Relaxed structures from a DFT study of these cases:
- C on N's site with added H near the interface of Al2O3 on GaN(0001)
- C on N's site near the interface of Al2O3 on GaN(0001)

They can include metastable forms and reference structures, such as a clean host or a free molecule. Learned potentials proposed many of the starting structures, and made any amorphous part.

A periodic cell (Al52CGa75H5N74O79, charge +4), relaxed in r2SCAN:
286
Lattice="11.4785 0 0 -0.4415 11.47 0 -0.3313 -0.3754 23.6772" pbc="T T T"
N 2.539 4.002 0.047
N 7.884 5.502 0.044
N 0.811 10.092 0.048
N 8.76 2.47 0.113
N 6.561 0.18 0.229
N 0.352 1.697 0.189
N 10.972 4.788 0.177
N 4.772 6.271 0.198
N 6.985 8.559 0.152
N 3.93 9.364 0.218
N 1.706 7.065 0.256
N 10.069 7.839 0.268
N 9.182 10.907 0.262
Ga 5.183 1.488 0.67
Ga 2.175 2.2 0.69
Ga 7.374 3.748 0.684
Ga 4.325 4.466 0.739
Ga 2.566 10.633 0.747
Ga 8.32 0.739 0.84
Ga 10.491 3.004 0.79
Ga 1.26 5.247 0.804
Ga 9.588 6.024 0.813
Ga 6.581 6.761 0.782
Ga 3.5 7.575 0.835
Ga 0.361 8.359 0.83
Ga 5.699 9.839 0.827
Ga 10.984 11.35 0.793
Ga 8.71 9.1 0.864
N 5.204 1.464 2.659
N 2.125 2.222 2.665
N 10.515 2.99 2.734
N 7.411 3.752 2.68
N 4.322 4.503 2.704
N 1.248 5.283 2.749
N 6.554 6.805 2.739
N 2.558 10.643 2.71
N 10.968 11.398 2.738
N 8.307 0.712 2.77
N 9.625 6.04 2.756
N 3.455 7.577 2.774
N 0.37 8.346 2.772
N 8.743 9.112 2.792
N 5.674 9.874 2.761
Ga 6.526 0.207 3.345
Ga 3.45 0.963 3.319
Ga 0.37 1.72 3.349
Ga 5.655 3.237 3.321
Ga 2.569 3.993 3.34
Ga 4.788 6.282 3.34
Ga 3.895 9.381 3.344
Ga 8.736 2.504 3.359
Ga 10.953 4.774 3.366
Ga 7.86 5.519 3.363
Ga 1.69 7.063 3.386
Ga 10.068 7.825 3.373
Ga 6.979 8.588 3.391
Ga 0.809 10.136 3.376
Ga 9.193 10.903 3.379
N 6.53 0.212 5.3
N 3.439 0.974 5.289
N 0.357 1.733 5.323
N 8.742 2.502 5.323
N 5.652 3.261 5.293
N 2.558 4.013 5.309
N 10.945 4.787 5.33
N 7.872 5.548 5.327
N 4.789 6.306 5.309
N 10.065 7.835 5.333
N 6.984 8.612 5.344
N 3.895 9.392 5.304
N 0.791 10.144 5.335
N 9.19 10.905 5.34
N 1.682 7.071 5.367
Ga 8.294 0.712 5.924
Ga 5.207 1.481 5.911
Ga 2.123 2.238 5.941
Ga 10.504 3.008 5.943
Ga 7.412 3.773 5.936
Ga 4.323 4.526 5.915
Ga 1.226 5.261 5.931
Ga 6.555 6.824 5.938
Ga 3.485 7.602 5.878
Ga 0.333 8.365 5.923
Ga 5.664 9.904 5.925
Ga 2.566 10.662 5.908
Ga 11.389 -0.046 5.952
Ga 9.628 6.06 5.97
Ga 8.754 9.116 5.956
N -0.088 -0.046 7.944
N 8.287 0.707 7.889
N 5.196 1.493 7.87
N 2.117 2.262 7.928
N 10.499 3.027 7.92
N 7.407 3.79 7.902
N 4.301 4.552 7.889
N 1.21 5.286 7.947
N 9.631 6.079 7.95
N 6.561 6.851 7.908
N 3.482 7.617 7.867
N 0.345 8.357 7.918
N 8.774 9.112 7.928
N 5.664 9.92 7.892
N 2.557 10.664 7.869
Ga 1.704 7.087 8.223
Ga 6.517 0.243 8.523
Ga 3.448 0.967 8.493
Ga 0.343 1.762 8.498
Ga 8.72 2.488 8.492
Ga 5.632 3.273 8.477
Ga 7.866 5.566 8.546
Ga 4.8 6.323 8.451
Ga 6.991 8.651 8.513
Ga 3.897 9.422 8.456
Ga 0.819 10.131 8.498
Ga 9.153 10.905 8.511
Ga 2.558 4.045 8.562
Ga 10.91 4.8 8.601
Ga 10.077 7.843 8.618
O 1.982 7.211 10.302
N 8.674 2.465 10.432
N 5.598 3.299 10.427
N 4.826 6.337 10.429
N 3.895 9.468 10.433
N 6.476 0.296 10.497
N 3.439 0.94 10.452
N 0.324 1.768 10.529
N 7.842 5.567 10.535
N 6.976 8.702 10.474
N 0.812 10.159 10.468
N 9.158 10.913 10.511
N 2.549 4.044 10.569
N 10.819 4.753 10.603
N 10.06 7.841 10.611
Ga -0.107 -0.046 10.831
Ga 2.152 2.202 11.043
Ga 7.37 3.756 11.013
Ga 3.764 7.727 10.983
Ga 5.14 1.559 11.107
Ga 10.367 2.949 11.104
Ga 4.346 4.582 11.067
Ga 6.578 6.892 11.069
Ga 5.668 9.997 11.079
Ga 2.549 10.668 11.127
Ga 8.245 0.724 11.186
Ga 8.717 9.158 11.196
Ga 9.548 6.067 11.313
C 1.215 6.991 11.337
Ga 1.067 4.985 11.405
Ga 0.12 8.674 11.507
H 8.218 0.576 12.717
O 7.266 3.355 12.83
O 2.016 1.797 12.867
O 4.706 1.996 12.938
O 4.757 4.802 12.925
O 6.522 7.328 12.869
O 3.6 7.462 12.914
O 5.303 9.945 12.897
O 10.236 2.624 13
O 0.945 4.107 13.018
O 8.941 8.903 13.031
O -0.079 9.756 13.017
O 2.566 10.544 13.027
O 9.16 6.131 13.189
H 2.967 8.073 13.332
Al 0.458 2.308 13.594
Al 5.638 3.349 13.736
Al 8.095 7.523 13.764
Al 8.64 2.871 13.888
Al 5.449 8.43 13.924
Al 4.048 5.975 14.018
Al 4.103 10.811 14.01
Al 3.263 2.032 14.135
Al 1.11 10.821 14.165
O 0.154 0.631 14.274
Al 10.337 9.163 14.359
Al 1.223 4.607 14.634
O 8.575 1.332 14.826
O 2.5 5.799 14.894
O 6.975 8.6 14.907
O 5.444 0.526 14.983
O 4.117 3.445 14.97
Al 9.539 5.726 14.987
O 5.072 6.891 15.04
O 4.29 9.369 15.01
O 3.026 0.499 15.097
O 8.979 4.047 15.103
Al 10.121 0.56 15.245
O 1.356 2.86 15.167
O 6.673 2.994 15.188
O 9.672 7.655 15.177
O -0.206 5.254 15.29
O 9.345 10.319 15.319
O 0.577 9.581 15.358
Al 6.945 1.179 15.61
O 7.528 5.992 15.555
Al 7.874 9.661 16.032
Al 7.491 4.263 16.227
Al 6.492 7.29 16.197
O 7.057 11.065 16.543
Al 4.455 0.803 16.559
O 10.611 1.599 16.592
Al 2.396 6.484 16.592
Al 4.317 3.891 16.725
O 2.625 8.197 16.717
Al 4.079 9.139 16.724
Al 0.846 2.175 16.803
O 9.6 5.909 17.024
Al 0.894 8.859 16.972
Al -0.205 5.305 17.104
O 0.72 6.807 17.116
O 7.884 8.281 17.142
O 6.092 1.48 17.215
Al 9.529 7.675 17.193
O 3.731 2.322 17.304
O 5.917 4.526 17.305
O 3.174 5.146 17.439
O 5.308 8 17.377
O 0.424 3.72 17.52
O 10.65 8.98 17.516
O 4.001 10.732 17.489
O 8.565 3.801 17.695
Al 9.583 2.398 17.857
Al 7.09 0.384 18.08
O 1.543 1.311 18.138
O 8.592 1.106 18.53
O 1.552 9.746 18.479
Al 9.014 5.362 18.728
Al 3.4 2.293 19.081
O 9.658 7.242 19.09
Al 5.09 7.656 19.113
Al 1.577 -0.101 19.215
Al 5.903 4.623 19.163
O 10.818 5.052 19.163
Al 10.272 9.341 19.234
O 10.583 2.25 19.328
O 5.92 10.831 19.292
Al 0.371 3.493 19.409
Al 2.965 5.292 19.444
O 4.672 5.979 19.395
O 3.763 8.795 19.419
O 8.682 10.165 19.38
Al 4.124 10.622 19.422
O -0.603 11.043 19.363
O 2.206 3.617 19.481
O 1.717 6.609 19.524
Al 9.883 0.529 19.648
O 3.433 0.554 19.605
O 4.877 3.245 19.65
O 7.528 5.175 19.687
Al 1.975 8.414 19.709
Al -0.175 6.693 19.842
O 6.524 8.111 19.94
Al 7.122 9.71 19.894
O 0.143 8.48 20.115
O 1.63 -0.317 21.142
O 6.767 2.085 21.318
O 0.502 3.659 21.283
O 3.087 5.13 21.331
O 9.341 0.673 21.367
O 4.011 10.592 21.35
O 3.444 2.264 21.516
O 5.822 4.765 21.547
O 10.744 6.253 21.514
O 2.068 8.626 21.512
Al 5.284 2.937 21.589
O 8.99 3.87 21.561
Al 3.198 0.434 21.702
Al 7.607 5.13 21.685
O 8.02 6.912 21.717
O 4.85 7.629 21.734
O 10.034 9.267 21.699
O 7.255 9.773 21.654
Al 2.248 3.628 21.823
Al 0.51 9.585 21.8
Al 8.365 2.148 21.912
Al 6.649 8.077 21.9
Al 10.606 4.505 22.016
Al 4.508 5.889 22.028
Al 9.63 7.519 22.118
Al 3.69 8.984 22.054
Al 8.786 10.506 22.12
H -0.011 1.302 22.845
H 6.265 -0.23 22.885
H 1.393 6.721 22.913
N 5.284 2.867 23.644
N 3.114 0.515 23.656

A periodic cell (Al52CGa75H5N74O79, charge +2), relaxed in r2SCAN:
286
Lattice="11.4785 0 0 -0.4415 11.47 0 -0.3313 -0.3754 23.6772" pbc="T T T"
N 7.859 5.5 0.037
N 0.796 10.095 0.036
N 8.737 2.462 0.111
N 2.524 4.008 0.081
N 10.953 4.789 0.125
N 6.539 0.178 0.234
N 0.336 1.692 0.192
N 4.752 6.267 0.161
N 1.685 7.066 0.248
N 6.964 8.558 0.152
N 3.907 9.37 0.188
N 10.046 7.837 0.287
N 9.156 10.895 0.285
Ga 5.159 1.49 0.671
Ga 2.158 2.197 0.698
Ga 7.352 3.742 0.671
Ga 4.312 4.471 0.742
Ga 2.546 10.632 0.739
Ga 8.3 0.737 0.848
Ga 10.472 3.012 0.764
Ga 1.224 5.247 0.794
Ga 9.573 6.009 0.794
Ga 6.555 6.755 0.766
Ga 3.484 7.577 0.807
Ga 0.343 8.363 0.822
Ga 5.67 9.833 0.823
Ga 10.967 11.341 0.794
Ga 8.685 9.089 0.879
N 5.185 1.444 2.669
N 2.111 2.202 2.674
N 10.5 2.972 2.721
N 7.395 3.731 2.679
N 4.308 4.492 2.71
N 1.227 5.264 2.74
N 9.609 6.017 2.748
N 6.531 6.79 2.732
N 2.541 10.625 2.709
N 10.953 11.377 2.742
N 8.287 0.694 2.78
N 3.439 7.565 2.75
N 0.353 8.333 2.762
N 8.723 9.094 2.807
N 5.651 9.859 2.763
Ga 3.433 0.937 3.34
Ga 5.64 3.216 3.331
Ga 4.764 6.272 3.349
Ga 6.508 0.187 3.367
Ga 0.353 1.699 3.355
Ga 8.725 2.485 3.37
Ga 2.55 3.976 3.351
Ga 10.939 4.75 3.374
Ga 7.841 5.499 3.358
Ga 1.674 7.045 3.378
Ga 10.058 7.802 3.379
Ga 6.957 8.57 3.402
Ga 3.872 9.36 3.364
Ga 0.798 10.113 3.393
Ga 9.179 10.885 3.395
N 6.514 0.184 5.322
N 3.422 0.937 5.308
N 0.344 1.692 5.319
N 8.733 2.467 5.333
N 5.638 3.224 5.3
N 2.54 3.981 5.314
N 10.933 4.746 5.33
N 7.844 5.514 5.317
N 4.758 6.288 5.307
N 1.661 7.042 5.328
N 10.055 7.804 5.334
N 3.867 9.362 5.32
N 0.783 10.106 5.341
N 9.178 10.88 5.35
N 6.963 8.589 5.351
Ga 4.31 4.502 5.926
Ga 6.526 6.797 5.948
Ga 3.43 7.571 5.934
Ga 11.386 -0.086 5.985
Ga 8.28 0.68 5.968
Ga 5.182 1.448 5.952
Ga 2.1 2.203 5.971
Ga 10.502 2.963 5.973
Ga 7.399 3.737 5.955
Ga 1.216 5.257 5.965
Ga 9.606 6.022 5.963
Ga 0.338 8.319 5.969
Ga 8.742 9.09 5.973
Ga 5.633 9.875 5.962
Ga 2.541 10.63 5.971
N -0.079 -0.108 7.945
N 8.282 0.659 7.929
N 5.172 1.447 7.906
N 2.094 2.196 7.94
N 10.51 2.942 7.936
N 7.405 3.732 7.912
N 4.311 4.514 7.881
N 1.205 5.244 7.921
N 9.605 6.013 7.92
N 6.542 6.813 7.899
N 3.431 7.579 7.873
N 0.335 8.309 7.916
N 8.765 9.082 7.929
N 5.636 9.888 7.918
N 2.53 10.626 7.929
Ga 8.733 2.442 8.541
Ga 5.626 3.227 8.514
Ga 2.559 3.987 8.535
Ga 4.764 6.31 8.479
Ga 6.978 8.613 8.522
Ga 3.869 9.359 8.532
Ga 6.502 0.205 8.588
Ga 3.423 0.928 8.585
Ga 0.341 1.659 8.614
Ga 10.908 4.737 8.579
Ga 7.841 5.522 8.557
Ga 1.675 7.04 8.573
Ga 10.069 7.777 8.592
Ga 0.787 10.065 8.607
Ga 9.19 10.87 8.581
N 4.788 6.347 10.416
N 8.726 2.435 10.48
N 5.611 3.251 10.452
N 2.589 3.982 10.5
N 7.803 5.524 10.523
C 1.695 7.017 10.545
N 6.989 8.668 10.458
N 3.88 9.397 10.483
N 9.211 10.876 10.529
N 6.46 0.271 10.56
N 3.39 0.929 10.552
N 0.327 1.617 10.603
N 10.847 4.709 10.558
N 10.057 7.74 10.551
N 0.796 10.005 10.573
Ga 7.387 3.711 11.04
Ga 1.174 5.215 11.039
Ga 3.463 7.61 11.014
Ga 10.459 2.906 11.145
Ga 4.36 4.582 11.058
Ga 6.521 6.872 11.084
Ga 8.764 9.112 11.116
Ga 5.641 9.929 11.096
Ga 8.271 0.669 11.198
Ga 5.094 1.554 11.229
Ga 2.087 2.213 11.171
Ga 2.53 10.607 11.202
Ga 9.525 6.001 11.289
Ga 0.311 8.229 11.307
Ga -0.527 11.268 11.308
H 8.351 0.587 12.729
O 4.891 4.866 12.847
O 7.334 3.322 12.864
O 1.108 4.979 12.876
O 6.588 7.373 12.851
O 9.08 8.949 12.933
O 5.327 9.927 12.909
O 4.618 2.128 13.032
O 1.822 2.399 12.997
O 3.811 7.49 12.968
O 10.412 2.967 13.08
O 9.043 6.109 13.144
O -0.237 10.698 13.083
O 2.571 10.766 13.087
O 0.229 7.843 13.215
H 3.094 7.959 13.428
Al 5.677 3.409 13.716
Al 8.165 7.65 13.692
Al 0.542 3.519 13.803
Al 8.763 2.881 13.876
Al 5.384 8.339 13.888
Al 0.798 6.33 13.969
Al 4.155 10.818 13.979
Al 4.049 5.792 14.132
Al 10.576 9.202 14.1
Al 1.137 11.166 14.296
Al 2.996 2.417 14.361
O 8.649 1.331 14.758
O 2.406 6.261 14.783
O 4.09 3.953 14.944
O -0.304 5.195 14.862
Al 9.333 5.712 14.944
O 6.978 8.604 14.881
O 5.558 0.445 14.96
O 4.231 9.345 14.991
O 0.423 0.807 15.143
O 3.1 0.76 15.148
O 5.106 6.824 15.075
O 9.641 7.62 15.109
O 6.572 2.992 15.238
O 8.94 3.994 15.176
O 0.726 9.657 15.234
O 9.45 10.251 15.219
O 1.477 3.122 15.308
Al 10.155 0.51 15.38
Al 7.025 1.164 15.579
O 7.527 5.932 15.638
Al 7.98 9.632 15.965
Al 6.522 7.299 16.179
Al 7.444 4.215 16.298
Al 4.514 0.847 16.469
Al 2.369 6.531 16.548
Al 0.685 2.006 16.596
O 7.26 11.086 16.555
Al 4.34 4.048 16.732
Al -0.172 5.088 16.666
Al 4.065 9.154 16.706
O 10.363 1.473 16.826
O 0.688 6.556 16.901
O 2.566 8.243 16.87
Al 0.965 9.141 16.901
O 9.701 5.816 16.954
Al 9.635 7.606 17.052
O 7.973 8.257 17.099
O 6.151 1.429 17.184
O 3.836 2.418 17.182
O 5.922 4.574 17.379
O 3.206 5.263 17.43
O 5.326 8.045 17.364
O 10.751 8.94 17.43
O 3.978 10.772 17.442
O 0.061 3.57 17.481
O 8.499 3.812 17.769
Al 9.558 2.453 18.016
Al 7.15 0.367 18.073
O 1.569 1.406 18.082
O 1.554 9.882 18.478
O 8.501 1.187 18.745
Al 9.053 5.357 18.7
Al 3.279 2.324 18.883
O 9.703 7.223 18.987
Al 5.07 7.686 19.088
Al 10.279 9.341 19.118
Al 1.544 0.005 19.206
Al 5.885 4.648 19.219
O 5.907 10.802 19.247
O 2.141 3.682 19.338
O -0.622 11.055 19.301
Al 0.318 3.486 19.374
O 10.717 4.971 19.413
Al 2.921 5.331 19.392
O 4.641 6.021 19.443
O 3.746 8.834 19.411
O 8.686 10.138 19.364
Al 4.095 10.676 19.364
O 10.573 2.214 19.482
O 1.672 6.658 19.454
O 3.407 0.631 19.585
O 4.793 3.27 19.635
Al 1.941 8.464 19.648
Al 9.867 0.521 19.685
O 7.535 5.213 19.707
Al -0.195 6.678 19.809
O 6.505 8.105 19.942
Al 7.116 9.7 19.872
O 0.111 8.519 20.072
O 1.586 -0.262 21.135
O 6.726 2.088 21.336
O 0.536 3.634 21.302
O 3.035 5.143 21.307
O 3.978 10.636 21.323
O 9.326 0.645 21.415
Al 5.228 2.935 21.531
O 5.8 4.767 21.514
O 10.777 6.318 21.546
O 2.039 8.664 21.468
O 3.414 2.295 21.573
O 8.963 3.861 21.578
Al 7.602 5.135 21.644
O 7.24 9.77 21.643
Al 3.169 0.474 21.678
O 8.019 6.925 21.729
O 4.828 7.652 21.739
O 10.029 9.273 21.742
Al 0.477 9.607 21.761
Al 8.341 2.14 21.896
Al 2.234 3.643 21.864
Al 10.608 4.521 21.918
Al 6.633 8.077 21.887
Al 4.477 5.902 21.97
Al 3.664 9.017 22.009
Al 9.629 7.532 22.135
Al 8.766 10.489 22.14
H -0.017 1.295 22.847
H 6.244 -0.226 22.89
H 1.352 6.714 22.904
N 3.093 0.515 23.657
N 5.263 2.868 23.653

A periodic cell (Al52CGa75H5N74O79, charge +2), relaxed in r2SCAN:
286
Lattice="11.4785 0 0 -0.4415 11.47 0 -0.3313 -0.3754 23.6772" pbc="T T T"
N 7.854 5.495 0.043
N 0.789 10.085 0.04
N 8.731 2.458 0.112
N 2.521 4.003 0.07
N 10.945 4.784 0.114
N 6.532 0.171 0.231
N 0.329 1.685 0.184
N 4.745 6.262 0.169
N 1.679 7.06 0.25
N 6.958 8.552 0.154
N 3.9 9.362 0.186
N 10.037 7.833 0.298
N 9.147 10.891 0.285
Ga 5.151 1.482 0.663
Ga 2.152 2.192 0.684
Ga 7.345 3.738 0.666
Ga 4.303 4.466 0.736
Ga 2.539 10.625 0.732
Ga 8.292 0.732 0.844
Ga 10.468 3.008 0.753
Ga 1.216 5.239 0.783
Ga 9.569 6.003 0.791
Ga 6.549 6.75 0.765
Ga 3.476 7.572 0.806
Ga 0.336 8.356 0.824
Ga 5.662 9.827 0.817
Ga 10.96 11.335 0.788
Ga 8.677 9.087 0.879
N 5.181 1.435 2.663
N 2.108 2.192 2.663
N 10.498 2.963 2.713
N 7.393 3.724 2.675
N 4.305 4.482 2.705
N 1.224 5.255 2.735
N 9.608 6.01 2.747
N 6.529 6.783 2.731
N 2.537 10.615 2.704
N 10.951 11.369 2.737
N 8.284 0.686 2.776
N 3.435 7.556 2.751
N 0.352 8.324 2.767
N 8.72 9.088 2.807
N 5.647 9.85 2.76
Ga 3.429 0.926 3.334
Ga 0.352 1.69 3.349
Ga 5.639 3.206 3.325
Ga 2.549 3.962 3.34
Ga 4.764 6.263 3.343
Ga 6.506 0.179 3.362
Ga 8.725 2.477 3.362
Ga 10.935 4.739 3.368
Ga 7.84 5.491 3.354
Ga 1.671 7.034 3.379
Ga 10.055 7.796 3.377
Ga 6.956 8.563 3.4
Ga 3.868 9.352 3.359
Ga 0.794 10.106 3.392
Ga 9.178 10.879 3.392
N 6.515 0.172 5.315
N 3.421 0.921 5.299
N 0.345 1.682 5.312
N 8.735 2.458 5.322
N 5.641 3.213 5.29
N 2.544 3.962 5.301
N 10.928 4.733 5.323
N 7.846 5.507 5.31
N 4.763 6.276 5.3
N 1.662 7.026 5.336
N 10.056 7.797 5.331
N 6.965 8.579 5.347
N 3.866 9.349 5.314
N 0.782 10.097 5.34
N 9.183 10.871 5.345
Ga 5.18 1.438 5.944
Ga 7.402 3.729 5.949
Ga 4.31 4.491 5.92
Ga 1.214 5.228 5.94
Ga 6.528 6.788 5.948
Ga 3.439 7.559 5.925
Ga 11.387 -0.092 5.99
Ga 8.283 0.673 5.959
Ga 2.1 2.186 5.969
Ga 10.501 2.949 5.971
Ga 9.606 6.017 5.962
Ga 0.333 8.316 5.968
Ga 8.742 9.084 5.976
Ga 5.631 9.863 5.957
Ga 2.54 10.617 5.974
N -0.072 -0.113 7.948
N 8.294 0.652 7.912
N 5.173 1.436 7.89
N 2.098 2.177 7.93
N 10.514 2.927 7.931
N 7.416 3.727 7.898
N 4.314 4.501 7.865
N 1.204 5.189 7.904
N 9.609 6.013 7.914
N 6.547 6.803 7.893
N 3.442 7.551 7.875
N 0.353 8.286 7.922
N 8.774 9.076 7.929
N 5.634 9.867 7.904
N 2.531 10.605 7.927
Ga 1.685 6.96 8.43
Ga 8.736 2.435 8.543
Ga 5.637 3.22 8.503
Ga 2.579 3.949 8.541
Ga 4.78 6.284 8.498
Ga 6.985 8.604 8.524
Ga 3.871 9.343 8.548
Ga 6.513 0.191 8.557
Ga 3.425 0.91 8.589
Ga 0.351 1.653 8.634
Ga 10.891 4.72 8.57
Ga 7.847 5.514 8.563
Ga 10.076 7.773 8.606
Ga 0.785 10.064 8.62
Ga 9.196 10.867 8.588
H 1.661 8.04 9.994
N 5.627 3.254 10.423
N 4.82 6.317 10.416
N 6.496 0.26 10.498
N 3.394 0.928 10.538
N 8.742 2.447 10.476
N 2.592 3.996 10.496
N 10.861 4.736 10.533
N 7.822 5.524 10.521
N 6.992 8.669 10.451
N 3.878 9.39 10.483
N 9.226 10.887 10.532
N 0.347 1.64 10.624
C 1.735 7.116 10.581
N 10.055 7.754 10.564
N 0.79 10.018 10.596
Ga 1.196 5.251 10.974
Ga 7.388 3.715 11.055
Ga 4.374 4.561 11.079
Ga 6.538 6.872 11.101
Ga 8.758 9.127 11.127
Ga 5.645 9.944 11.078
Ga 8.278 0.679 11.19
Ga 5.141 1.526 11.175
Ga 2.122 2.23 11.21
Ga 10.471 2.93 11.154
Ga 3.561 7.607 11.154
Ga 2.538 10.617 11.23
Ga -0.073 -0.175 11.329
Ga 9.533 6.01 11.301
Ga 0.252 8.28 11.41
H 8.331 0.585 12.719
O 1.077 5.07 12.808
O 4.784 1.952 12.936
O 7.322 3.359 12.868
O 4.8 4.789 12.906
O 6.634 7.396 12.853
O 3.969 7.526 12.926
O 9.098 8.979 12.941
O 5.365 10.015 12.887
O 1.839 2.485 13.033
O 10.394 3.017 13.075
O 9.065 6.133 13.148
O -0.232 10.717 13.107
O 2.57 10.828 13.1
O 0.204 7.876 13.256
Al 5.609 3.312 13.75
Al 8.182 7.681 13.704
Al 0.509 3.621 13.791
Al 5.349 8.403 13.841
Al 8.727 2.913 13.897
Al 4.078 6.069 13.936
Al 4.181 10.901 13.949
Al 0.855 6.384 13.969
Al 10.575 9.23 14.141
Al 1.148 11.154 14.342
Al 2.846 2.417 14.52
O 8.655 1.333 14.744
O 2.464 6.195 14.741
O -0.269 5.223 14.833
Al 9.359 5.735 14.942
O 6.984 8.634 14.873
O 5.535 0.497 15.009
O 4.128 3.614 14.985
O 4.288 9.437 14.986
O 5.112 6.855 15.096
O 9.633 7.638 15.119
O 0.423 0.8 15.192
O 3.047 0.755 15.207
O 6.662 2.989 15.22
O 8.979 4.024 15.191
O 9.445 10.272 15.247
O 1.372 3.161 15.344
O 0.709 9.639 15.256
Al 10.151 0.533 15.388
Al 7.028 1.186 15.597
O 7.554 5.959 15.675
Al 7.963 9.659 15.971
Al 6.52 7.329 16.16
Al 7.458 4.235 16.291
Al 4.501 0.86 16.501
Al 2.464 6.526 16.486
Al 0.637 2.019 16.644
Al -0.109 5.116 16.642
O 7.247 11.112 16.57
Al 4.334 3.979 16.72
Al 4.096 9.187 16.676
O 10.326 1.519 16.833
O 0.761 6.606 16.8
O 2.628 8.238 16.844
Al 0.976 9.044 16.895
O 9.765 5.833 16.968
Al 9.611 7.615 17.047
O 7.968 8.289 17.109
O 6.146 1.466 17.209
O 3.802 2.383 17.268
O 5.912 4.539 17.359
O 3.207 5.223 17.41
O 5.342 8.077 17.369
O 10.756 8.907 17.445
O 0.079 3.62 17.521
O 3.982 10.779 17.47
O 8.496 3.84 17.777
Al 9.513 2.461 18.045
Al 7.123 0.381 18.089
O 1.517 1.416 18.13
O 1.547 9.845 18.474
Al 9.058 5.367 18.708
O 8.478 1.187 18.772
Al 3.277 2.32 18.954
O 9.684 7.215 19.013
Al 5.066 7.686 19.076
Al 10.273 9.332 19.117
Al 1.533 -0.021 19.198
Al 5.881 4.642 19.186
O 5.9 10.801 19.263
O -0.632 11.044 19.298
Al 0.31 3.478 19.385
O 2.139 3.684 19.384
Al 2.914 5.334 19.373
O 4.636 6.016 19.422
O 1.646 6.649 19.437
O 3.741 8.82 19.444
O 8.683 10.133 19.381
Al 4.088 10.661 19.37
O 10.549 2.216 19.491
O 10.691 4.961 19.485
O 3.387 0.607 19.607
Al 9.86 0.514 19.688
O 4.804 3.27 19.661
O 7.52 5.213 19.707
Al 1.933 8.451 19.654
Al -0.213 6.677 19.837
O 6.496 8.098 19.948
Al 7.109 9.693 19.871
O 0.098 8.515 20.09
O 1.573 -0.284 21.139
O 0.524 3.611 21.317
O 3.026 5.157 21.307
O 3.974 10.628 21.335
O 9.324 0.641 21.422
O 6.717 2.073 21.352
Al 5.227 2.938 21.528
O 5.793 4.767 21.539
O 2.029 8.642 21.478
O 3.406 2.289 21.561
O 8.944 3.858 21.583
Al 7.589 5.132 21.635
O 10.782 6.328 21.577
O 7.23 9.764 21.646
Al 3.158 0.461 21.665
O 8.013 6.918 21.736
Al 2.228 3.645 21.841
O 4.826 7.642 21.751
O 10.019 9.267 21.758
Al 0.467 9.59 21.761
Al 8.336 2.135 21.894
Al 10.595 4.521 21.893
Al 6.625 8.071 21.883
Al 4.47 5.898 21.976
Al 3.658 9.003 21.999
Al 9.618 7.532 22.145
Al 8.756 10.483 22.137
H -0.024 1.288 22.839
H 6.235 -0.232 22.886
H 1.344 6.714 22.906
N 3.086 0.508 23.651
N 5.256 2.861 23.655
